Simulation summary

Ge_Hf point defect close to the interface of amorphous HfO$_{2}$ on amorphous SiO$_{2}$, 0.1 Å into the amorphous HfO2 from interface 2, at a site bonded to 7 O by HISS (remark: one site in one model; includes a wider rearrangement of the stack; involves a charge at which the stack's own anions bond to each other; the same calculation in HSE06 missed its lab check) => +2/0 trap level above the valence band edge of amorphous HfO$_{2}$ 1.41 eV